{"compound": "Si(100)-(2×1), with one H on each dimer atom", "system": "band of the scissor of CH2 bonded to C and N (mixed with the antisymmetric deformation of CH3 bonded to C; one mode per cell) at the reacting site after the step Si-H* + Hf(NEtMe)4 → Si-NEtMe* + HfH(NEtMe)3, 1.2 nm² cell", "method": "PBEsol", "remark": "the product may have lower forms", "vibrational frequency in the harmonic approximation [cm-1]": 1389}
{"compound": "α-cristobalite SiO2(101) with 4.9 single silanols per nm²", "system": "band of the O-H stretch of OH bonded to Hf (the highest in wavenumber of 3 such; one mode per cell) at the reacting site before the step Hf-O-H* + SiH3(NiPr2) → Hf-O-SiH3* + HNiPr2 (earlier: HfCl4 binds at O-H and loses Cl as HCl, then H2O replaces the grafted group's Cl with OH, releasing HCl (three times)), 1.6 nm² cell", "method": "r2SCAN+rVV10", "remark": "such values missed their lab check in r2SCAN+rVV10", "vibrational frequency in the harmonic approximation [cm-1]": 3928, "fundamental frequency in the Morse oscillator model [cm-1]": 3743, "harmonic wavenumber ν̃ of the deuterated analogue (D instead of H) [cm-1]": 2864}